Simulation summary

MoNb<sub>2</sub>S<sub>8</sub>V (No. 25); rVV10; N(E) within ~0.4 eV of E<sub>F</sub> 0.490 states/eV per atom; spin polarization near E<sub>F</sub> -14.19 %; maximum spin magnetic moment on a single atom 1.012 μ_B
Al<sub>2</sub>Cu<sub>2</sub>IrNiTi<sub>2</sub> (No. 115); HSEsol; N(E) within ~0.4 eV of E<sub>F</sub> 0.433 states/eV per atom
Co<sub>3</sub>FeScZr<sub>3</sub> (No. 15); DFT (r2SCAN); N(E) within ~0.4 eV of E<sub>F</sub> 0.517 states/eV per atom; spin polarization near E<sub>F</sub> 27.74 %; maximum spin magnetic moment on a single atom 1.376 μ_B; mixing energy relative to Sc<sub>4</sub>FeCo<sub>3</sub> and Zr<sub>4</sub>FeCo<sub>3</sub> in the I4/mmm structure -35.55 meV atom⁻¹
Ta2Ru3Co3 (P4mm), neutral Ru vacancy (next to 4 Co, 4 Ru and 4 Ta), 32-atom cell; DFT (r2SCAN); N(E) within ~0.4 eV of E<sub>F</sub> 1.037 states/eV per atom
CrNi<sub>3</sub> (No. 123), neutral nickel vacancy defect (Vac<sub>Ni</sub>) (next to 12 Ni), 36-atom cell; DFT (PBEsol); N(E) within ~0.4 eV of E<sub>F</sub> 1.490 states/eV per atom
CsCl-type CaPd (Pm-3m), neutral B interstitial, 32-atom cell; vdW-DF-cx; N(E) within ~0.4 eV of E<sub>F</sub> 0.411 states/eV per atom
ScRuNiSi2 (I-4m2); DFT (r2SCAN); N(E) within ~0.4 eV of E<sub>F</sub> 0.436 states/eV per atom
AlC<sub>3</sub>Nb<sub>4</sub> (No. 194), lithium-on-niobium substitution (Li<sub>Nb</sub>) (3-fold site), 12.5% Li; TM; N(E) within ~0.4 eV of E<sub>F</sub> 0.316 states/eV per atom